Calculated properties

trigonal LiSrCuF6 (P312, No. 149), neutral He interstitial (He_i), 27-site supercell, all Δμ = 0 relative to the elemental phases by TM (remark: doubtful: it includes the strain energy of another functional's geometry) → defect formation enthalpy ΔH_f 0.25 eV
monoclinic Y2Pt8P (Cm, No. 8), neutral Pt-site vacancy (V_Pt) (site 4 of 5), 33-site supercell, all Δμ = 0 relative to the elemental phases by r2SCAN+SOC (remark: doubtful: it includes the strain energy of another functional's geometry) → defect formation enthalpy ΔH_f 1.90 eV
monoclinic ordered PbS0.2Se0.6Te0.2 (Cm, No. 8), neutral antisite Pb on the Se sublattice (Pb_Se) (site 1 of 3), 30-site supercell, all Δμ = 0 relative to the elemental phases by HSE06 (remark: doubtful: it includes the strain energy of another functional's geometry) → defect formation enthalpy ΔH_f 3.10 eV
trigonal Mn2Rh3Ge (P-3m1, No. 164), neutral antisite Mn on the Rh sublattice (Mn_Rh) (next to 2 Ge and 6 Mn), 36-site supercell, all Δμ = 0 relative to the elemental phases by PBEsol → defect formation enthalpy ΔH_f 0.90 eV
trigonal TaNb6MoC4 (P3m1, No. 156), neutral antisite Nb on the Mo sublattice (Nb_Mo), 48-site supercell, all Δμ = 0 relative to the elemental phases by SevenNet-l3i5 (machine-learned potential) → defect formation enthalpy ΔH_f -0.82 eV
cubic Y3Fe4Si4 (I-43m, No. 217), neutral Xe interstitial (Xe_i), 33-site supercell, all Δμ = 0 relative to the elemental phases by PBEsol → defect formation enthalpy ΔH_f 8.19 eV
orthorhombic ordered ScSe0.75S0.25 (Cmmm, No. 65), neutral Se-site vacancy (V_Se) (site 2 of 2), 32-site supercell, all Δμ = 0 relative to the elemental phases by r2SCAN+SOC (remark: doubtful: it includes the strain energy of another functional's geometry) → defect formation enthalpy ΔH_f 4.11 eV
cubic Ni4AuIn (F-43m, No. 216), neutral In-site vacancy (V_In), 24-site supercell, all Δμ = 0 relative to the elemental phases by PBEsol (remark: not the ground state; doubtful) → defect formation enthalpy ΔH_f 2.45 eV
orthorhombic Fr2ZnSe2 (Ibam, No. 72), neutral Fr interstitial (Fr_i), 30-site supercell, all Δμ = 0 relative to the elemental phases by HSE06 (remark: doubtful: it includes the strain energy of another functional's geometry) → defect formation enthalpy ΔH_f 2.06 eV
triclinic ordered PbS0.5Se0.375Te0.125 (P-1, No. 2), neutral antisite Se on the S sublattice (Se_S) (site 2 of 2), 32-site supercell, all Δμ = 0 relative to the elemental phases by BEEF-vdW (remark: doubtful: it includes the strain energy of another functional's geometry) → defect formation enthalpy ΔH_f 0.18 eV
MgScCu4 (F-43m), neutral Mg vacancy, 48-atom cell, from the pure elements by PET-MAD-S 1.6 (machine-learned potential) → defect formation enthalpy ΔH_f 1.74 eV
orthorhombic Sc3Ga2Al3P8 (Cmm2, No. 35), neutral Sc-site vacancy (V_Sc) (site 2 of 2), 32-site supercell, all Δμ = 0 relative to the elemental phases by PBEsol (remark: doubtful: the cell, or its vacuum, may be too small for this result) → defect formation enthalpy ΔH_f 4.40 eV
hexagonal Ni2SnSb (P-6m2, No. 187), neutral Sb-site vacancy (V_Sb), 32-site supercell, all Δμ = 0 relative to the elemental phases by PBEsol → defect formation enthalpy ΔH_f 2.95 eV
Ti6TaAlC4 (P-6m2), neutral O interstitial, 48-atom cell, from the pure elements by LDA (remark: doubtful: it includes the strain energy of another functional's geometry) → defect formation enthalpy ΔH_f -6.04 eV
hexagonal SrRh6As4 (P-6m2, No. 187), neutral antisite As on the Rh sublattice (As_Rh) (12-fold site), 33-site supercell, all Δμ = 0 relative to the elemental phases by MACE-MPA-0 (machine-learned potential) → defect formation enthalpy ΔH_f 2.24 eV
trigonal Sr2Mg6Zn3 (P31m, No. 157), neutral Sr-site vacancy (V_Sr), 33-site supercell, all Δμ = 0 relative to the elemental phases by SOGGA (remark: doubtful: it includes the strain energy of another functional's geometry) → defect formation enthalpy ΔH_f 2.80 eV